Compound  Symmetry  Case  Theory  Result  lab value
trigonal AlGa$_2$In$_3$As$_6$  P3m1, No. 156  -  GGA-PBEsol  mean atomic volume 25.5 Å^3/atom  -
L12 InLa$_3$  -  -  rVV10  second-order elastic constant C$_{44}$ 22.83 GPa; Poisson's ratio from the Hill-averaged bulk and shear moduli 0.298; polycrystalline longitudinal sound velocity 3.113 km s⁻¹; polycrystalline transverse sound velocity 1.671 km s⁻¹; Debye temperature from elastic constants 172.4 K  -
rock-salt SiC  Fm-3m  -  SCAN  computed band-gap energy 0.00 eV  SiC (hexagonal, c = 1.5117 nm, P63mc): band gap = 2.86 eV (300 K)
tetragonal copper gallium diselenide  P4/mmm, No. 123  -3% [001] uniaxial strain  PET-MAD-S 1.6 (machine-learned potential)  energy relative to the unstrained structure 5.933 meV per atom; longitudinal stress in uniaxial tension (+) or compression (−) -3.700 GPa  -
Cs4Au6S5  P31m  at 1 GPa  GGA-PBEsol  m$_h$* (harmonic average over directions) 2.353 m0  -
KIn2CP  P4mm  -2.25% biaxial strain in the (110) plane  GGA-PBE  mean atomic volume 25.3 Å^3/atom  -
orthorhombic ordered In$_{0.5}$Al$_{0.5}$Bi  Pmmm, No. 47  -  RPBE  ΔH$_f$ 0.16 eV atom⁻¹  -
monoclinic TaVC$_2$  P2/m, No. 10  -  PBE+rVV10L  density of electronic states g(E) within roughly 0.4 eV on either side of the Fermi level 0.472 states/eV per atom  -